Calculated properties

* PAt₃ (#148), -0.75% biaxial strain in the (0001) plane: TASK hole conductivity effective mass (directional harmonic mean) 0.771 mₑ